First-principles data

Calculations on CsScMoWO8 (P3m1) with DFT (PBE) (remark: doubtful) yield a harmonic mean of the directional hole effective masses of 3.385 m0.

With revPBE+D3(BJ), we obtain for a nanosheet of arsenic(III) selenide (C2/m) (2-layer slab) a harmonic mean of the directional hole effective masses of 0.272 m0.

Calculations on a nanosheet of silicon monoarsenide with GLLB-SC yield a harmonic mean of the directional hole effective masses of 0.381 m0.

With DFT (PBEsol), we obtain for defect chalcopyrite cadmium indium selenide (I-4) a harmonic mean of the directional hole effective masses of 0.219 m0.